Li2CaEuF8 (space group I-4) by DFT-r2SCAN → saturation magnetic polarisation Js 0.40 T
Zr2MnGe2 (space group P4/mbm) by DFT-r2SCAN → saturation magnetic polarisation Js 0.36 T, spin polarization ratio at the Fermi level -42 %
NiF3 (space group C2) by r2SCAN+U → saturation magnetic polarisation Js 0.087 T
EuAl3AmO7 (space group Cmm2) by DFT-r2SCAN → saturation magnetic polarisation Js 0.95 T, spin polarization ratio at the Fermi level 100 %
HfIrIn (space group P-62m) by DFT-r2SCAN → saturation magnetic polarisation Js 0.015 T, spin polarization ratio at the Fermi level 40 %
Eu3Lu2Sb3O14 (space group R-3m) by DFT-r2SCAN → saturation magnetic polarisation Js 0.78 T, spin polarization ratio at the Fermi level 97 %
CuOsO4 (space group P2/c) by DFT-r2SCAN → saturation magnetic polarisation Js 0.18 T, spin polarization ratio at the Fermi level 70 %
PuCoGa (space group P-62m) by DFT-r2SCAN → saturation magnetic polarisation Js 0.97 T, spin polarization ratio at the Fermi level 48 %
Rb2UBr2Cl4 (space group C2/m) by r2SCAN+U → saturation magnetic polarisation Js 0.075 T
Mn3Fe (space group P4/mmm) by DFT-r2SCAN → saturation magnetic polarisation Js 1.10 T, spin polarization ratio at the Fermi level -76 %
Fr2RbFeF6 (space group Fm-3m) by r2SCAN+U → saturation magnetic polarisation Js 0.29 T
Fe10O9F11 (space group Pm) by r2SCAN+U → saturation magnetic polarisation Js 0.035 T